Calculated properties

Task: estimate the BLYP result for Hf2WTiO8 in Imm2.
Answer: calculated band-gap energy 0.00 eV

Task: estimate the PBEsol result for P on the Se site (site 2 of 3) in monoclinic Na2GeSe3 in P21/c (substitution level 1/12).
Answer: total magnetic moment per cell 1 μB and largest local spin magnetic moment μ_spin 0.370 μB